## diffusion of the pair of substitutional Si and a vacancy on Al sites along the Σ5 (310)[001] symmetric tilt grain boundary in CsCl-type RhAl
PBEsol results
remark: not checked against measurements
segregation energy from the same defect in bulk RhAl (negative if bound): -0.68 eV